Simulation summary

## two-atom system of uncharged S and W in free space, putative electronic ground state
scalar-relativistic r²SCAN results
energy of the next electron configuration found above the lowest at 0.3 Å separation: 0.66 eV
energy of the next electron configuration found above the lowest at 0.35 Å separation: 0.14 eV
energy of the next electron configuration found above the lowest at 0.4 Å separation: 0.20 eV
energy of the next electron configuration found above the lowest at 0.5 Å separation: 0.90 eV
energy of the next electron configuration found above the lowest at 0.6 Å separation: 0.25 eV
energy of the next electron configuration found above the lowest at 0.7 Å separation: 0.19 eV

## ion-pair production in the gas phase (e + CrOCl3 → CrCl3⁺ + O⁻ + e)
CCSD(T)//ωB97X-D3(BJ) results
remark: not checked against measurements; some of this molecule's thresholds have a large triples correction
0 K thermochemical limit for the reaction: 13.09 eV

## α-quartz SiO2 (P3221), F on O's site next to a vacancy of Si, charge -2, spin 1/2, about C1 symmetry, nucleus: Si with 4 O at 1.58 to 1.66 Å, 3.54 Å from the atom with the most spin
PBEsol on HSE06 geometries results
remark: HSE06, which gave the structure, may spread the hole too far
Voronoi spin population of the atom: 0.018 electrons

## hydrogen-passivated Si(100)-2×1 surface with a single H on every dimer atom, Sn atom (in C6H18N3Sn; bonded to 3 N, and to Si of the surface) of reacted Sn(NMe2)4 (split into C6H18N3Sn (on Si) and C2H6N (on Si)), adsorption density 0.85 nm⁻²
PBEsol ΔSCF on r²SCAN+rVV10 geometries results
remark: not checked against measurements; other products may be lower
core-level Sn 3d5/2 binding-energy shift (relative to Sn bonded to 4 N in gaseous Sn(NMe2)4): -1.09 eV

## 3C-silicon carbide (F-43m, cubic), Cl substitutional on C (ClC), q = +1, defect density 1×10²⁰ cm⁻³, without phonon-carrier scattering
PBEsol (partly with r²SCAN force constants) + T-matrix and Boltzmann transport results
remark: the same calculation in r2SCAN missed its lab check on dopants that give free carriers; the defect's scattering is probably a little low; from a small supercell, whose images affect the defect strongly
average phonon-defect scattering rate at 2 THz due to force-constant changes only: 0.18 ns⁻¹
average phonon-defect scattering rate at 3 THz due to force-constant changes only: 1.3 ns⁻¹
average phonon-defect scattering rate at 4 THz due to force-constant changes only: 7.1 ns⁻¹
average phonon-defect scattering rate at 6 THz due to force-constant changes only: 230 ns⁻¹
average phonon-defect scattering rate at 8 THz due to force-constant changes only: 110 ns⁻¹
average phonon-defect scattering rate at 12 THz due to force-constant changes only: 120 ns⁻¹

## bare C54-TiSi2(001), reaction MoO2Cl2 → MoO2Cl* + Cl* at a full inhibitor layer of ethanol (bound by EtOH → C2H5O* + H*; 5.1 per nm²), 1.57 nm² cell
optB88-vdW//r²SCAN+rVV10 results
remark: not checked against measurements; the slab has a lower form
final-state energy with products adsorbed, relative to reactants at infinite separation: -1.29 eV

## LiPd2Sn (Fm-3m, cubic), monocrystalline, zero surface specularity, mean over crystallographic orientations
r²SCAN + spin-orbit coupling + a Boltzmann size-effect model results
remark: not checked against measurements; its bulk resistivity comes from a calculation that missed its lab check; the phonons aren't converged; the lattice has imaginary phonons at 295 K in one or more functionals
line resistivity at 295 K (5 nm CD, aspect ratio 1): 26.5 μΩ·cm
line resistivity at 295 K (10 nm CD, aspect ratio 1): 18.0 μΩ·cm
line resistivity at 295 K (20 nm CD, aspect ratio 1): 13.6 μΩ·cm
line resistivity at 295 K (50 nm CD, aspect ratio 1): 10.9 μΩ·cm

## clean (100) surface of TiN, surface Ti atom (bonded to 5 N, and to Ru of the adsorbate; 0.1 Å above the adsorbate-free surface's top heavy atom) beside the adsorbed product of the step Ru(dmbd)(CO)3 → Ru(dmbd)(CO)2* + CO* (dmbd = 2,3-dimethylbutadiene), adsorption density 0.86 nm⁻²
PBEsol ΔSCF on r²SCAN+rVV10 geometries results
remark: its lab check passed, but had no case like this; the product may have lower forms
Ti 2p3/2 core-level shift with respect to the substrate line: 0.31 eV

## F-covered GaN(10-10) at a coverage of 12.2 F atoms/nm², starting from the clean surface, reaction 1/2 F2(g) → F(surface), A = 0.99 nm² per surface cell
r²SCAN+rVV10 results
remark: not checked against measurements; a rebuilt layer, which a real surface needn't reach
coverage-averaged reaction energy, 0 → this coverage: -3.27 eV
average reaction energy from 6.1 per nm² to this coverage: -3.20 eV

## OSG network (SiCOH) of composition Si30C10O55H30 with a third as many CH3 groups as silicon atoms, one He atom, static, min.-energy site, 1 cell, d(center–nearest atom) = 2.74 Å in pristine glass, min. contact d(He···H) = 2.76 Å
r²SCAN+rVV10 results
remark: the glass is a bond-switching model
largest harmonic wavenumber of the guest species with the host immobilized: 70 cm⁻¹

## surface reaction Mo(NH2)F3(ads) → Mo(NH2)F2(ads) + F(ads) on the Mo/N-terminated (001) plane of β-Mo2N
optB88-vdW//rev-vdW-DF2 results
remark: this method puts whole depositions too far uphill
reaction energy with each species adsorbed separately: 0.42 eV

## a-In–Ga–Zn–O with cation ratio In:Ga:Zn = 2:1:3, O atom (bonded to 2 In and 1 Ga at 1.82 to 2.17 Å), quenched, defect-free, sample ID 2
r2SCAN results
remark: such values missed their lab check; a learned potential made the glass
¹⁷O QCC (C_Q): 4.69 MHz
ηQ: 0.71

## baddeleyite-type hafnia, interstitial W (W_i), charge +3, spin 1/2, about C1 symmetry, nucleus: O with 1 W at 2.05 Å and 3 Hf at 2.17 to 2.19 Å, 2.05 Å from the atom with the most spin
HSE06 results
¹⁷O A-tensor eigenvalue of smallest magnitude: 3.94 MHz
intermediate-magnitude principal value of the ¹⁷O hyperfine tensor: 8.44 MHz
principal component of A(¹⁷O) with the largest absolute value: -16.8 MHz
core-polarization contribution to the ¹⁷O isotropic hyperfine coupling constant: 3.75 MHz

## amorphous In-Ga-Zn oxide (In:Ga:Zn = 1:3:2), O atom (neighbours Zn at 1.93 Å (which has 4 O), Zn at 2.05 Å (4 O), In at 2.07 Å (4 O), Zn at 2.39 Å (5 O); 2.74 Å from the defect) at interstitial H (charge 0; as H on metal; nearest metals In at 2.2 Å, Ga at 2.7 Å, Ga at 2.9 Å, Zn at 3.0 Å and Zn at 3.0 Å)
r2SCAN results
remark: a learned potential made the glass; this form is never the stable one in HSE06
¹⁷O isotropic hfcc: -6.9 MHz
¹⁷O hyperfine tensor eigenvalue closest to zero: 5.7 MHz
¹⁷O hyperfine principal value (intermediate in magnitude): 5.8 MHz
principal value of A(¹⁷O) with the largest magnitude: -32.0 MHz

## Cl substituting for Al at the Σ3 (112)[1-10] symmetric tilt grain boundary in RuAl with the CsCl structure, 1 solute atom per 0.87 nm²
RPBE results
remark: not checked against measurements
energy change on moving the solute from a substitutional site in bulk RuAl to the most stable segregation site: -0.93 eV

## surface step CH3CH(CH3)NC(CH3)NC(CH2)CH2* + O* → CH3CH(CH2)NC(CH3)NC(CH2)CH2* + OH* on the (111) face of copper
optB88-vdW//rev-vdW-DF2 results
remark: the same calculation in rev-vdW-DF2 missed its lab check
activation energy relative to the separately adsorbed reactants: 1.24 eV

## wurtzite beryllium oxide (P6_3mc, hexagonal), Ge substitutional on Be (GeBe), charge state +2, free-carrier scattering neglected, defect concentration 1 × 10²⁰ cm⁻³, directionally averaged
PBEsol (partly with r²SCAN force constants) + T-matrix and Boltzmann transport results
remark: the same calculation in r2SCAN missed its lab check on dopants that give free carriers; the defect's scattering is probably a little low
κL (300 K, boundary MFP 20 nm): 42.3 W/(m K)
κL (300 K, boundary MFP 100 nm): 86.1 W/(m K)
κL (300 K, boundary MFP 1000 nm): 126 W/(m K)

## InGaZnO4 (amorphous, low density, 5.53 g/cm³), Ga atom (bonded to 4 O; to 5 O without the defect; 2.43 Å from the defect) at an O vacancy (charge +2; the missing O was bonded to 2 Ga and 2 Zn; nearest metals Zn at 2.1 Å, Ga at 2.3 Å, Ga at 2.4 Å, Zn at 2.4 Å and Ga at 2.9 Å)
HSE06 on r²SCAN geometries results
remark: such values missed their lab check; a learned potential made the glass
gallium-71 quadrupolar coupling C_Q: 12.0 MHz

## tetragonal (P42/nmc) Hf0.5Zr0.5O2 with Mg on 3.12% of the cation sites and compensating vacancies on 1.56% of the O sites, clamped to the polar phase's (111) plane at -1% biaxial strain, in its own lowest orientation, one quasi-random Zr16Hf15MgO63 cell
HSE06 on r²SCAN+rVV10 geometries results
remark: not checked against measurements; the tetragonal cell is distorted, and is tetragonal only on average
E_HOMO − E_HOMO(polar Pca2_1 film), anion-aligned: -0.08 eV
CBO with respect to the polar Pca21 film, aligned at the anions: 0.32 eV

## bare Ru(0001) surface, isopropoxodimethylaluminium adsorbed on a full inhibitor layer of aniline (bound by aniline → C6H6N* + ½ H2; 1.9 per nm²), slab cell with a surface area of 1.57 nm²
r²SCAN+rVV10 results
closest approach of the molecule's Al to any inhibitor N atom: 1.93 angstrom
vertical position of the precursor's Al atom relative to the topmost non-hydrogen atom of the unperturbed layer, positive above: 1.2 angstrom
net Bader charge of the adsorbed molecule: 0.04 e

## individual Ir ad-atom on Ir(111) whose topmost layer has one in four atoms replaced by Zn
transition-state theory on RPBE with r²SCAN+rVV10's prefactor results
remark: not checked against measurements; the added element's arrangement is assumed
rate constant k_hop(25 °C) per path, easiest direction: 0.22 s⁻¹
rate constant k_hop(100 °C) per path, easiest direction: 90 s⁻¹
rate constant k_hop(250 °C) per path, easiest direction: 86000 s⁻¹
rate constant k_hop(400 °C) per path, easiest direction: 3.9e+06 s⁻¹

## the gas-phase dissociative electron attachment e⁻ + ScCl2(SH) → ScCl(SH)⁻ + Cl
B2GP-PLYP-D3(BJ)//ωB97X-D3(BJ) results
remark: not checked against measurements
0 K thermochemical limit for the reaction: 3.78 eV

## N,N'-diisopropylacetamidine adsorbed on hydroxylated α-Al2O3(0001), with 15.3 bridging OH per nm², non-dissociative adsorption, θ = 0.73 nm⁻²
ωB97M-V//r²SCAN+rVV10 results
remark: not checked against measurements
adsorption energy (negative if bound): -0.99 eV

## a-In–Ga–Zn–O with cation ratio In:Ga:Zn = 2:1:1, O atom (bonded to 2 In and 2 Zn at 1.89 to 2.29 Å), quenched, defect-free, sample ID 5
HSE06 on r²SCAN geometries results
remark: such values missed their lab check; a learned potential made the glass
¹⁷O QCC (C_Q): 2.72 MHz